Computed values

| Formula | Symmetry | System | Method | Remark | Formation enthalpy [eV] |
|---|---|---|---|---|---|
| YZr$_2$Zn intermetallic | P4mm, tetragonal | neutral yttrium vacancy defect, 32-atom cell, from the pure elements | SevenNet-l3i5 (machine-learned potential) | - | 1.69 |
| CaAg$_2$TeSe$_4$ | Imma, orthorhombic | neutral tellurium-on-calcium antisite, 32-atom cell, from the pure elements | r²SCAN+D3(BJ)-ATM | doubtful: it includes the strain energy of another functional's geometry | 4.37 |
| Mg$_5$Pd$_4$In$_4$ intermetallic | P$\bar{1}$, triclinic | neutral palladium vacancy defect, 26-atom cell, from the pure elements | DFT (r2SCAN) | - | 1.43 |
| PdGeSe$_4$ | - | neutral germanium vacancy defect in a sheet, 36-atom cell, from the pure elements | DFT (r2SCAN) | - | 3.50 |
| Ta2Ni5 | C2/c | neutral Ni vacancy (11-fold site), 28-atom cell, Ni-rich | rVV10 | doubtful: it includes the strain energy of another functional's geometry | 1.35 |
| MnZn2O3 | Cc | neutral Mn vacancy, 36-atom cell, from the pure elements | r²SCAN+rVV10 | - | 4.33 |
| Mg4La2RhAg | Amm2 | neutral Ag interstitial, 32-atom cell, from the pure elements | SevenNet-0 (machine-learned potential) | doubtful: a label or description may not fit the structure that was computed | 0.84 |
| SrCoAsO$_6$ | P312, trigonal | neutral cobalt self-interstitial, 27-atom cell, from the pure elements | r²SCAN+rVV10 | - | -4.41 |
| CrNi$_9$Cu$_2$ intermetallic | P4/mmm, tetragonal | neutral chromium-on-nickel antisite (site 3 of 4), 48-atom cell, from the pure elements | DFT (r2SCAN) | - | 0.45 |
| Mg$_2$RhIn$_3$ intermetallic | Pmma, orthorhombic | neutral indium vacancy defect (8-fold site), 24-atom cell, from the pure elements | DFT-PBEsol | doubtful | 1.90 |
| Na$_2$CrO$_4$ (sodium chromate) | I$\bar{4}$2m, tetragonal | neutral sodium vacancy defect, 28-atom cell, from the pure elements | DFT (r2SCAN) | - | 5.36 |
| Sc$_2$Co$_3$Pt intermetallic | P6$_3$/mmc, hexagonal | neutral cobalt-on-platinum antisite, 36-atom cell, from the pure elements | DFT (r2SCAN) | doubtful: it includes the strain energy of another functional's geometry | 1.56 |